First-principles data

The reaction C4H7O* + H2O → butanal + OH* at a full inhibitor layer of butanal (bound by butanal → C4H7O* + ½ H2; 5.9 per nm²) on bare (110) face of molybdenum (1.54 nm² cell) was studied in RPBE//r2SCAN+rVV10 (remark: r2SCAN+rVV10 missed its lab check on layers' densities and losses; the reference surface relaxed to a lower form), where its energy of the adsorbed products relative to the separated reactants equals 0.18 eV, its energy of the separated products relative to the separated reactants equals -1.26 eV, its annealed-surface reaction energy, separated reactants to separated products equals -1.25 eV and its desorption energy E_des of the gas-phase product equals -1.44 eV. Within RPBE//rev-vdW-DF2, the CH₃CH* + O* → CH₃C* + OH* step on the (0001) surface of Ru (remark: not checked against measurements) is found to have a surface reaction energy ΔE, each adsorbate in its own cell of -0.02 eV. Within ωB97M-V//r2SCAN+rVV10, the reaction Ru(acac)2(CO)2 → Ru(acac)2(CO)* + CO (Ru(acac)2(CO)2 = bis(acetylacetonato)dicarbonylruthenium) at a full inhibitor layer of (dimethylamino)trimethylsilane (bound by SiMe3(NMe2) + H* → SiC3H9* + C2H7N; 2.8 per nm²) on amorphous SiO₂ film surface with an areal OH density of 4.1/nm² (1.45 nm² cell) (remark: not checked against measurements; one patch of a glass that a learned potential made; the slab has a lower form) is found to have an energy of the adsorbed products relative to the separated reactants of 1.23 eV.